Computed values

1. chalcopyrite BeSiAs2 [I-42d]: r2SCAN vibrational free energy (50 K) 56 meV/atom, vibrational free energy (100 K) 54 meV/atom, vibrational free energy (200 K) 44 meV/atom, vibrational free energy (298 K) 24 meV/atom, vibrational free energy (600 K) -72 meV/atom, vibrational free energy (1000 K) -257 meV/atom
2. Ag2CdSiSe2S2 [C2]: r2SCAN refractive indices for light polarised (at θ = 53° from z and φ = 180° from x) 2.524, refractive indices for light polarised (along b) 2.531, refractive indices for light polarised (at θ = 37° from z and φ = 0° from x) 2.578